Computed values

crystal & system & theory & remark & mean energy of the majority-spin Re d level in the conduction band above the valence band edge [eV] & bottom of the Re d level in the majority-spin channel of the conduction band, relative to the valence band maximum [eV] & E_top(majority-spin Re d, CB) − E_VBM [eV] & occupancy of the majority-spin Re d-like state in the CB [%] & rhenium share of the majority-spin Re d band in the conduction band [%] \\
\hline
ZnO:Re (P63mc, [Re] = 1.2×10²¹ cm⁻³, 2.78% of Zn sites) & periodic array of neutral dopants, at the undoped r2SCAN lattice, site symmetry 1, no spin-orbit coupling & HSE06 on r2SCAN geometries & not checked against measurements; another form is close in energy, and other methods may prefer it & 4.57 & 4.48 & 4.71 & 0.0 & 51 \\